Relaxed structures from a DFT study of GaMe3 adsorbed on fluorinated wurtzite ZnO(0001), with 5.6 bridging F per nm²

They can include metastable forms and reference structures, such as a clean host or a free molecule. Learned potentials proposed many of the starting structures, and made any amorphous part.

A slab (C3F6GaH15O48Zn48), relaxed in r2SCAN+rVV10 with the first 54 atoms held:
121
Lattice="11.174 0 0 -5.587 9.677 0 0 0 32" pbc="T T F"
H 0.863 1.576 5
H 6.45 1.576 5
H 0.863 4.802 5
H 6.45 4.801 5
H 0.863 8.027 5
H 6.45 8.027 5
O 0.86 1.577 5.964
O 6.447 1.577 5.964
O 3.672 3.197 5.997
O 9.259 3.197 5.997
O 0.86 4.803 5.964
O 6.447 4.803 5.964
O -1.915 6.423 5.997
O 3.672 6.423 5.997
O 0.86 8.028 5.964
O 6.447 8.029 5.964
O -1.915 9.648 5.997
O 3.672 9.649 5.997
Zn 4.475 1.585 6.592
Zn 10.062 1.585 6.592
Zn 1.898 3.19 6.626
Zn 7.486 3.19 6.626
Zn -1.112 4.81 6.592
Zn 4.475 4.81 6.592
Zn -3.688 6.416 6.626
Zn 1.899 6.416 6.626
Zn -1.112 8.036 6.592
Zn 4.475 8.036 6.592
Zn -3.688 9.642 6.626
Zn 1.898 9.642 6.626
O 4.606 1.587 8.586
O 10.193 1.587 8.586
O 1.752 3.179 8.559
O 7.339 3.179 8.559
O -0.981 4.812 8.586
O 4.606 4.812 8.586
O 1.752 6.405 8.559
O 7.339 6.405 8.559
O -0.981 8.038 8.586
O 4.606 8.038 8.586
O -3.836 9.63 8.559
O 1.752 9.63 8.559
Zn 3.638 3.2 9.166
Zn 9.225 3.2 9.166
Zn -1.949 6.425 9.166
Zn 3.638 6.425 9.166
Zn -1.949 9.651 9.166
Zn 3.638 9.651 9.166
Zn 0.864 1.565 9.272
Zn 6.451 1.565 9.272
Zn 0.864 4.791 9.272
Zn 6.451 4.79 9.272
Zn 0.864 8.016 9.272
Zn 6.451 8.016 9.272
O 3.607 3.223 11.129
O 9.19 3.151 11.148
O -1.959 6.422 11.125
O 3.608 6.44 11.119
O 3.596 9.636 11.127
O 6.437 1.611 11.206
O 0.875 4.802 11.204
O 6.457 4.791 11.228
O 0.867 8.021 11.2
O 6.496 8.028 11.248
O -2.006 9.638 11.159
O 0.871 1.562 11.272
Zn 4.54 1.593 11.705
Zn -1.028 4.788 11.683
Zn 4.569 8.033 11.715
Zn 10.127 1.54 11.779
Zn 4.549 4.842 11.753
Zn -1.012 8.033 11.756
Zn 1.798 3.215 11.893
Zn 7.371 3.186 11.945
Zn 1.792 6.42 11.909
Zn 7.408 6.38 11.89
Zn 1.749 9.653 11.853
Zn -3.799 9.636 11.973
O 4.457 1.619 13.635
O -1.056 4.745 13.609
O 4.638 8.085 13.647
O 4.496 4.921 13.686
O -0.997 8.037 13.692
O 7.268 0.058 13.782
O 10.101 1.433 13.757
O 1.788 6.385 13.844
O 7.4 3.193 13.942
O 1.815 3.252 13.881
O 7.487 6.322 13.873
O -3.818 9.639 14.142
Zn 9.304 3.142 14.307
Zn 3.719 3.269 14.319
Zn -1.787 6.395 14.326
Zn 3.515 9.515 14.322
Zn 0.739 1.721 14.417
Zn 6.394 7.847 14.395
Zn -1.798 9.643 14.369
Zn 6.254 1.608 14.499
Zn 0.713 4.848 14.48
Zn 6.285 4.797 14.527
Zn 3.661 6.555 14.465
Zn 0.847 8.042 14.631
F -0.259 3.162 15.623
F 5.346 3.238 15.628
F 2.75 8.101 15.643
F 5.382 0.049 15.675
F -0.216 6.334 15.652
F 5.477 6.442 15.653
H 10.417 0.876 16.401
H 3.684 1.748 16.474
H 2.096 2.595 16.479
H -3.415 7.09 16.486
H -1.852 7.979 16.5
H 4.837 8.754 16.483
Ga -3.867 9.672 16.512
C 2.648 1.713 16.815
C -2.892 7.986 16.832
C 5.349 9.669 16.784
H 10.822 0.047 17.874
H 2.696 1.799 17.908
H -2.85 7.896 17.924

A slab (C3F6GaH15O48Zn48), relaxed in r2SCAN+rVV10 with the first 54 atoms held:
121
Lattice="11.174 0 0 -5.587 9.677 0 0 0 32" pbc="T T F"
H 0.863 1.576 5
H 6.45 1.576 5
H 0.863 4.802 5
H 6.45 4.801 5
H 0.863 8.027 5
H 6.45 8.027 5
O 0.86 1.577 5.964
O 6.447 1.577 5.964
O 3.672 3.197 5.997
O 9.259 3.197 5.997
O 0.86 4.803 5.964
O 6.447 4.803 5.964
O -1.915 6.423 5.997
O 3.672 6.423 5.997
O 0.86 8.028 5.964
O 6.447 8.029 5.964
O -1.915 9.648 5.997
O 3.672 9.649 5.997
Zn 4.475 1.585 6.592
Zn 10.062 1.585 6.592
Zn 1.898 3.19 6.626
Zn 7.486 3.19 6.626
Zn -1.112 4.81 6.592
Zn 4.475 4.81 6.592
Zn -3.688 6.416 6.626
Zn 1.899 6.416 6.626
Zn -1.112 8.036 6.592
Zn 4.475 8.036 6.592
Zn -3.688 9.642 6.626
Zn 1.898 9.642 6.626
O 4.606 1.587 8.586
O 10.193 1.587 8.586
O 1.752 3.179 8.559
O 7.339 3.179 8.559
O -0.981 4.812 8.586
O 4.606 4.812 8.586
O 1.752 6.405 8.559
O 7.339 6.405 8.559
O -0.981 8.038 8.586
O 4.606 8.038 8.586
O -3.836 9.63 8.559
O 1.752 9.63 8.559
Zn 3.638 3.2 9.166
Zn 9.225 3.2 9.166
Zn -1.949 6.425 9.166
Zn 3.638 6.425 9.166
Zn -1.949 9.651 9.166
Zn 3.638 9.651 9.166
Zn 0.864 1.565 9.272
Zn 6.451 1.565 9.272
Zn 0.864 4.791 9.272
Zn 6.451 4.79 9.272
Zn 0.864 8.016 9.272
Zn 6.451 8.016 9.272
O 3.588 3.187 11.127
O 9.188 3.2 11.128
O -1.999 6.425 11.128
O 3.601 6.413 11.128
O -1.999 9.644 11.133
O 3.579 9.645 11.136
O 0.878 1.581 11.221
O 6.474 1.573 11.236
O 0.883 4.801 11.226
O 6.47 4.802 11.226
O 0.887 8.029 11.237
O 6.465 8.021 11.221
Zn 4.556 1.582 11.694
Zn 10.145 1.58 11.693
Zn -1.028 4.818 11.696
Zn 4.559 4.795 11.696
Zn -1.031 8.03 11.695
Zn 4.558 8.033 11.693
Zn 1.783 3.187 11.948
Zn 7.382 3.197 11.929
Zn 1.795 6.406 11.929
Zn 7.37 6.416 11.95
Zn -3.822 9.64 11.929
Zn 1.78 9.64 11.963
O 4.548 1.568 13.634
O 10.115 1.578 13.624
O -1.05 4.841 13.628
O 4.537 4.77 13.628
O -1.039 8.043 13.636
O 4.528 8.033 13.623
O 1.802 3.196 13.936
O 7.424 3.207 13.925
O 1.837 6.4 13.925
O 7.389 6.412 13.938
O -3.819 9.642 13.911
O 1.776 9.642 14.002
Zn -1.845 3.21 14.293
Zn 3.712 3.172 14.349
Zn 3.742 6.401 14.294
Zn -1.912 9.644 14.252
Zn 3.717 9.644 14.312
Zn -1.875 6.438 14.351
Zn 6.312 1.627 14.493
Zn 0.712 4.798 14.524
Zn 6.299 4.809 14.525
Zn 0.725 7.981 14.494
Zn 0.694 1.582 14.566
Zn 6.28 8.027 14.566
F -0.286 3.203 15.635
F 5.397 3.18 15.629
F -0.189 6.429 15.63
F 5.302 6.409 15.635
F 5.299 9.644 15.648
H 2.663 1.558 15.814
H -2.929 8.059 15.826
F -0.372 9.649 15.766
C 2.91 1.611 16.888
C -2.667 8.008 16.896
H 3.468 2.534 17.062
H -2.096 7.092 17.062
H 1.951 1.67 17.412
H -3.617 7.939 17.433
Ga -1.654 9.652 17.403
H 5.854 0.869 18.822
H 0.261 8.773 18.841
C -0.37 9.662 18.872
H -0.881 9.674 19.837

A slab (C3F6GaH15O48Zn48), relaxed in r2SCAN+rVV10 with the first 54 atoms held:
121
Lattice="11.174 0 0 -5.587 9.677 0 0 0 32" pbc="T T F"
H 0.863 1.576 5
H 6.45 1.576 5
H 0.863 4.802 5
H 6.45 4.801 5
H 0.863 8.027 5
H 6.45 8.027 5
O 0.86 1.577 5.964
O 6.447 1.577 5.964
O 3.672 3.197 5.997
O 9.259 3.197 5.997
O 0.86 4.803 5.964
O 6.447 4.803 5.964
O -1.915 6.423 5.997
O 3.672 6.423 5.997
O 0.86 8.028 5.964
O 6.447 8.029 5.964
O -1.915 9.648 5.997
O 3.672 9.649 5.997
Zn 4.475 1.585 6.592
Zn 10.062 1.585 6.592
Zn 1.898 3.19 6.626
Zn 7.486 3.19 6.626
Zn -1.112 4.81 6.592
Zn 4.475 4.81 6.592
Zn -3.688 6.416 6.626
Zn 1.899 6.416 6.626
Zn -1.112 8.036 6.592
Zn 4.475 8.036 6.592
Zn -3.688 9.642 6.626
Zn 1.898 9.642 6.626
O 4.606 1.587 8.586
O 10.193 1.587 8.586
O 1.752 3.179 8.559
O 7.339 3.179 8.559
O -0.981 4.812 8.586
O 4.606 4.812 8.586
O 1.752 6.405 8.559
O 7.339 6.405 8.559
O -0.981 8.038 8.586
O 4.606 8.038 8.586
O -3.836 9.63 8.559
O 1.752 9.63 8.559
Zn 3.638 3.2 9.166
Zn 9.225 3.2 9.166
Zn -1.949 6.425 9.166
Zn 3.638 6.425 9.166
Zn -1.949 9.651 9.166
Zn 3.638 9.651 9.166
Zn 0.864 1.565 9.272
Zn 6.451 1.565 9.272
Zn 0.864 4.791 9.272
Zn 6.451 4.79 9.272
Zn 0.864 8.016 9.272
Zn 6.451 8.016 9.272
O 3.61 3.193 11.118
O 9.18 3.172 11.139
O -1.988 6.411 11.125
O 3.607 6.452 11.141
O -2.009 9.64 11.126
O 3.589 9.623 11.126
O 0.868 1.597 11.24
O 6.47 1.569 11.23
O 0.883 4.837 11.222
O 6.478 4.778 11.218
O 0.871 8.034 11.23
O 6.468 8.019 11.238
Zn 10.118 1.545 11.728
Zn 4.56 1.567 11.688
Zn -1.032 4.794 11.685
Zn 4.564 4.823 11.667
Zn -1.037 8.032 11.698
Zn 4.565 8.058 11.79
Zn 1.802 3.228 11.875
Zn 1.799 6.442 11.946
Zn 7.376 6.39 11.913
Zn -3.815 9.643 11.922
Zn 7.37 3.175 11.957
Zn 1.797 9.637 11.958
O 4.49 1.551 13.618
O -1.055 4.763 13.62
O 4.532 4.812 13.588
O -1.111 8.023 13.633
O 10.106 1.479 13.668
O 4.605 8.092 13.731
O 1.738 0.03 13.931
O 1.834 3.292 13.879
O 7.405 6.321 13.903
O 1.769 9.632 13.932
O 7.39 3.155 13.964
O 1.826 6.457 13.951
Zn 0.755 1.711 14.277
Zn 9.31 3.135 14.29
Zn 3.736 3.199 14.275
Zn -1.874 6.38 14.31
Zn 3.748 6.44 14.309
Zn -1.932 9.63 14.342
Zn 6.256 1.545 14.517
Zn 6.265 4.758 14.542
Zn 0.705 4.857 14.502
Zn 6.402 7.927 14.479
Zn 0.667 8.046 14.512
Zn 3.626 9.621 14.632
F -0.23 3.143 15.607
F 5.285 3.15 15.632
F -0.272 6.393 15.625
F 5.253 6.255 15.675
F -0.333 9.632 15.654
F -3.9 8.221 16.274
H 10.721 0.701 16.434
C 4.386 9.577 16.51
H 4.783 8.56 16.589
H 1.491 2.062 16.747
H 3.012 1.113 16.826
C 2.068 1.341 17.332
H 9.316 0.109 17.353
Ga -4.487 9.355 17.66
H 2.317 1.832 18.275
H 5.734 7.318 18.769
C 6.174 8.239 19.152
H -4.123 7.989 19.752
H 5.45 8.743 19.791
